First-principles data

- rutile TiO2 with 2 In_Ti and 2 H_i per 8-f.u. cell, most stable configuration found, fully relaxed, Pm symmetry, ideal rutile axes, a ≤ b: LDA (remark: the same calculation in PBEsol on the r2SCAN+rVV10 structure missed its lab check) optical dielectric constant along the a axis 6.12, high-frequency relative permittivity ε∞ in the b direction 6.41, clamped-ion dielectric constant in the c direction 6.66
- initially bare Ru(10-10), after adsorbing 8.7 I per nm², reaction 1/2 I2(g) → I(surface), 0.92 nm² cell: r²SCAN+rVV10 (remark: this method missed its lab check; its electronic state is in doubt; r2SCAN+rVV10's magnetism here may be an artefact) mean ΔE_rxn from zero up to this coverage -2.11 eV, mean energy change of the reaction on going from 6.5 nm⁻² to this coverage -0.91 eV